Relaxed structures from a DFT study of the etch step *GaF + *N + HF(g) + HF(g) → *GaF-F + *N-H + HF(g) (HF splitting its H-F bond over GaF and N, with a second HF as the proton's relay) on GaN(10-10), with one F on each top Ga and one H on each top N

They can include metastable forms, forms that only their symmetry keeps from distorting, and reference structures, such as a clean host or a free molecule. Many lattices were held, and may come from another functional. Learned potentials proposed many of the starting structures, and made any amorphous part.

A slab (14 F, 48 Ga, 14 H and 48 N atoms), relaxed in r2SCAN+rVV10 with the first 60 atoms held:
124
Lattice="10.8451 0 0 -4.9375 9.0948 0 0 0 27.5" pbc="T T F"
F 1.775 0.061 6
F 4.566 1.577 6
F 7.358 3.093 6
F -0.695 4.609 6
F 2.098 6.124 6
F 4.889 7.641 6
H 8.356 1.256 6.646
H 0.303 2.772 6.646
H 3.095 4.287 6.646
H 5.887 5.803 6.646
H -2.166 7.319 6.646
H 0.626 8.835 6.646
Ga 1.409 0.735 7.594
N 8.537 0.923 7.599
Ga 4.201 2.25 7.594
N 0.484 2.439 7.599
Ga 6.993 3.766 7.594
N 3.276 3.954 7.599
Ga -1.06 5.282 7.594
N 6.068 5.47 7.599
Ga 1.732 6.798 7.594
N -1.985 6.986 7.599
Ga 4.524 8.314 7.594
N 0.807 8.502 7.599
Ga 6.811 0.772 8.478
N 3.098 0.953 8.52
Ga -1.242 2.288 8.478
N 5.89 2.469 8.52
Ga 1.55 3.803 8.478
N -2.163 3.984 8.52
Ga 4.343 5.319 8.478
N 0.629 5.5 8.52
Ga -3.711 6.835 8.478
N 3.421 7.016 8.52
Ga -0.918 8.351 8.478
N -4.632 8.532 8.52
Ga 0 0 10.345
N 7.122 0.199 10.312
Ga 2.792 1.516 10.345
N -0.931 1.714 10.311
Ga 5.585 3.031 10.345
N 1.862 3.23 10.311
Ga -2.469 4.547 10.345
N 4.654 4.746 10.312
Ga 0.324 6.063 10.345
N -3.399 6.262 10.312
Ga 3.116 7.579 10.345
N -0.607 7.778 10.311
Ga 5.423 0 11.237
Ga 8.214 1.516 11.238
Ga 0.162 3.032 11.237
Ga 2.954 4.548 11.237
Ga 5.746 6.063 11.238
Ga -2.307 7.579 11.237
N 1.7 0.198 11.264
N 4.492 1.714 11.264
N 7.284 3.23 11.265
N -0.769 4.745 11.264
N 2.024 6.261 11.264
N 4.816 7.777 11.264
Ga 1.397 0.757 13.102
N 8.518 0.955 13.072
Ga 4.19 2.273 13.102
N 0.466 2.471 13.072
Ga 6.98 3.789 13.101
N 3.26 3.988 13.072
Ga -1.071 5.305 13.1
N 6.053 5.505 13.072
Ga 1.721 6.821 13.1
N -2.002 7.018 13.072
Ga 4.512 8.337 13.101
N 0.789 8.534 13.073
Ga 6.818 0.757 13.997
N 3.097 0.955 14.029
Ga 9.609 2.274 13.992
N 5.891 2.473 14.029
Ga 1.561 3.786 13.996
N -2.165 3.989 14.029
Ga 4.353 5.306 13.995
N 0.629 5.502 14.028
Ga -3.703 6.824 13.994
N 3.42 7.02 14.029
Ga -0.911 8.336 13.993
N -4.634 8.536 14.032
N 7.118 0.194 15.826
N 9.912 1.708 15.817
N 1.87 3.222 15.824
N 4.661 4.748 15.822
N -3.392 6.261 15.825
N -0.607 7.772 15.826
Ga 10.834 0.014 15.871
Ga 2.793 1.524 15.871
Ga 5.58 3.05 15.867
Ga -2.474 4.56 15.865
Ga 0.321 6.077 15.863
Ga 3.107 7.595 15.865
N 1.712 0.162 16.744
Ga 8.225 1.494 16.75
N 4.521 1.69 16.736
Ga 0.177 3.002 16.742
N -0.746 4.71 16.739
N 2.043 6.227 16.742
Ga -2.297 7.569 16.73
N 7.306 3.2 16.75
Ga 2.97 4.523 16.753
Ga 5.758 6.043 16.752
N 4.83 7.744 16.752
Ga 0.49 9.08 16.761
H 1.591 0.498 17.709
H 4.314 1.971 17.703
H 7.12 3.536 17.703
H -0.916 5.019 17.701
H 1.861 6.564 17.695
H 4.645 8.083 17.704
F 8.573 0.793 18.347
F 0.826 8.318 18.339
F 0.497 2.348 18.358
F 3.358 3.896 18.364
F 6.182 5.388 18.351
F -1.942 6.833 18.36
F 3.285 0.762 19.062
H 3.466 0.127 19.756
H -1.573 7.361 19.767
F -1.382 7.897 20.534

A slab (14 F, 48 Ga, 14 H and 48 N atoms), relaxed in r2SCAN+rVV10 with the first 60 atoms held:
124
Lattice="10.8451 0 0 -4.9375 9.0948 0 0 0 27.5" pbc="T T F"
F 1.775 0.061 6
F 4.566 1.577 6
F 7.358 3.093 6
F -0.695 4.609 6
F 2.098 6.124 6
F 4.889 7.641 6
H 8.356 1.256 6.646
H 0.303 2.772 6.646
H 3.095 4.287 6.646
H 5.887 5.803 6.646
H -2.166 7.319 6.646
H 0.626 8.835 6.646
Ga 1.409 0.735 7.594
N 8.537 0.923 7.599
Ga 4.201 2.25 7.594
N 0.484 2.439 7.599
Ga 6.993 3.766 7.594
N 3.276 3.954 7.599
Ga -1.06 5.282 7.594
N 6.068 5.47 7.599
Ga 1.732 6.798 7.594
N -1.985 6.986 7.599
Ga 4.524 8.314 7.594
N 0.807 8.502 7.599
Ga 6.811 0.772 8.478
N 3.098 0.953 8.52
Ga -1.242 2.288 8.478
N 5.89 2.469 8.52
Ga 1.55 3.803 8.478
N -2.163 3.984 8.52
Ga 4.343 5.319 8.478
N 0.629 5.5 8.52
Ga -3.711 6.835 8.478
N 3.421 7.016 8.52
Ga -0.918 8.351 8.478
N -4.632 8.532 8.52
Ga 0 0 10.345
N 7.122 0.199 10.312
Ga 2.792 1.516 10.345
N -0.931 1.714 10.311
Ga 5.585 3.031 10.345
N 1.862 3.23 10.311
Ga -2.469 4.547 10.345
N 4.654 4.746 10.312
Ga 0.324 6.063 10.345
N -3.399 6.262 10.312
Ga 3.116 7.579 10.345
N -0.607 7.778 10.311
Ga 5.423 0 11.237
Ga 8.214 1.516 11.238
Ga 0.162 3.032 11.237
Ga 2.954 4.548 11.237
Ga 5.746 6.063 11.238
Ga -2.307 7.579 11.237
N 1.7 0.198 11.264
N 4.492 1.714 11.264
N 7.284 3.23 11.265
N -0.769 4.745 11.264
N 2.024 6.261 11.264
N 4.816 7.777 11.264
Ga 1.396 0.757 13.101
N 8.517 0.955 13.073
Ga 4.188 2.273 13.102
N 0.464 2.471 13.072
Ga 6.979 3.79 13.101
N 3.258 3.987 13.072
Ga -1.073 5.304 13.1
N 6.052 5.505 13.072
Ga 1.719 6.82 13.1
N -2.002 7.019 13.074
Ga 4.511 8.337 13.099
N 0.789 8.534 13.073
Ga 6.818 0.758 13.993
N 3.096 0.955 14.029
Ga 9.607 2.276 13.994
N 5.889 2.472 14.032
Ga 1.559 3.785 13.995
N -2.167 3.99 14.03
Ga 4.352 5.306 13.991
N 0.628 5.502 14.029
Ga -3.703 6.825 13.998
N 3.418 7.02 14.029
Ga -0.911 8.336 13.995
N 6.208 8.536 14.029
N 7.117 0.194 15.826
N 9.909 1.711 15.82
N 1.863 3.219 15.822
N 4.659 4.747 15.818
N -3.393 6.264 15.826
N -0.602 7.777 15.83
Ga 10.832 0.015 15.867
Ga 2.781 1.519 15.87
Ga 5.579 3.052 15.869
Ga -2.476 4.565 15.867
Ga 0.314 6.073 15.864
Ga 3.107 7.592 15.864
N 1.703 0.16 16.736
N 4.512 1.691 16.744
Ga 0.172 3.006 16.75
Ga 2.972 4.514 16.743
N -0.75 4.711 16.743
Ga 5.759 6.045 16.749
N 2.043 6.22 16.738
N 4.827 7.745 16.75
Ga 0.483 9.089 16.733
Ga 8.225 1.497 16.75
N 7.303 3.201 16.752
Ga -2.297 7.566 16.764
H 1.575 0.488 17.702
H 4.3 1.979 17.707
H 7.119 3.54 17.704
H -0.934 5.049 17.695
H 1.878 6.533 17.699
H 4.647 8.083 17.703
F 6.151 5.37 18.347
F -1.848 6.844 18.332
F 8.551 0.79 18.35
F 0.5 2.335 18.357
F 3.344 3.884 18.358
F 0.927 8.381 18.354
F 3.19 0.61 19.043
H 3.609 0.106 19.743
H 0.289 8.304 19.761
F -0.273 8.398 20.528

A slab (13 F, 48 Ga, 13 H and 48 N atoms), relaxed in r2SCAN+rVV10 with the first 60 atoms held:
122
Lattice="10.8451 0 0 -4.9375 9.0948 0 0 0 27.5" pbc="T T F"
F 1.775 0.061 6
F 4.566 1.577 6
F 7.358 3.093 6
F -0.695 4.609 6
F 2.098 6.124 6
F 4.889 7.641 6
H 8.356 1.256 6.646
H 0.303 2.772 6.646
H 3.095 4.287 6.646
H 5.887 5.803 6.646
H -2.166 7.319 6.646
H 0.626 8.835 6.646
Ga 1.409 0.735 7.594
N 8.537 0.923 7.599
Ga 4.201 2.25 7.594
N 0.484 2.439 7.599
Ga 6.993 3.766 7.594
N 3.276 3.954 7.599
Ga -1.06 5.282 7.594
N 6.068 5.47 7.599
Ga 1.732 6.798 7.594
N -1.985 6.986 7.599
Ga 4.524 8.314 7.594
N 0.807 8.502 7.599
Ga 6.811 0.772 8.478
N 3.098 0.953 8.52
Ga -1.242 2.288 8.478
N 5.89 2.469 8.52
Ga 1.55 3.803 8.478
N -2.163 3.984 8.52
Ga 4.343 5.319 8.478
N 0.629 5.5 8.52
Ga -3.711 6.835 8.478
N 3.421 7.016 8.52
Ga -0.918 8.351 8.478
N -4.632 8.532 8.52
Ga 0 0 10.345
N 7.122 0.199 10.312
Ga 2.792 1.516 10.345
N -0.931 1.714 10.311
Ga 5.585 3.031 10.345
N 1.862 3.23 10.311
Ga -2.469 4.547 10.345
N 4.654 4.746 10.312
Ga 0.324 6.063 10.345
N -3.399 6.262 10.312
Ga 3.116 7.579 10.345
N -0.607 7.778 10.311
Ga 5.423 0 11.237
Ga 8.214 1.516 11.238
Ga 0.162 3.032 11.237
Ga 2.954 4.548 11.237
Ga 5.746 6.063 11.238
Ga -2.307 7.579 11.237
N 1.7 0.198 11.264
N 4.492 1.714 11.264
N 7.284 3.23 11.265
N -0.769 4.745 11.264
N 2.024 6.261 11.264
N 4.816 7.777 11.264
Ga 1.407 0.762 13.102
N 8.524 0.949 13.06
Ga 4.189 2.271 13.101
N 0.478 2.475 13.066
Ga 6.984 3.783 13.092
N 3.249 3.984 13.068
Ga -1.069 5.308 13.103
N 6.041 5.489 13.053
Ga 1.713 6.829 13.106
N -1.993 7.028 13.095
Ga 4.511 8.334 13.099
N 0.766 8.534 13.098
Ga 7.124 6.819 13.936
Ga 6.824 0.76 13.986
N 3.098 0.957 14.043
Ga -1.218 2.254 13.98
N 5.893 2.474 14.018
Ga 1.549 3.808 13.995
N -2.153 3.964 14.006
Ga 4.343 5.298 13.985
N 3.423 7.016 14.023
N -4.625 8.532 14.026
N 0.613 5.529 14.054
Ga -0.922 8.337 14.088
N 7.324 6.11 15.714
N 7.181 0.212 15.794
N -0.889 1.697 15.801
N 1.864 3.236 15.809
Ga 8.385 4.496 15.839
N 4.636 4.727 15.803
Ga 2.807 1.563 15.863
Ga 5.595 3.056 15.853
Ga 0.299 6.109 15.903
Ga 3.119 7.589 15.862
Ga -4.906 9.082 15.872
N -0.6 7.829 15.976
H -2.931 6.748 16.228
Ga 8.28 1.485 16.744
N 4.552 1.706 16.73
Ga 0.183 3.012 16.73
N 7.321 3.169 16.746
Ga 2.959 4.518 16.748
N -0.759 4.706 16.731
N 2.052 6.219 16.735
Ga 5.554 0.04 16.825
N 1.704 0.256 16.823
Ga 5.701 6.001 16.777
N 4.85 7.733 16.756
Ga -1.889 8.123 17.449
H 1.417 0.759 17.681
H 4.349 2.019 17.688
H 7.138 3.516 17.695
H -0.984 5.002 17.686
H 1.905 6.59 17.682
H 4.66 8.086 17.702
F -2.351 6.56 18.169
F 8.735 0.853 18.34
F 3.308 3.819 18.341
F 6.02 5.248 18.348
F 1.35 8.359 18.266
F 0.542 2.377 18.353
F 3.843 0.005 18.703
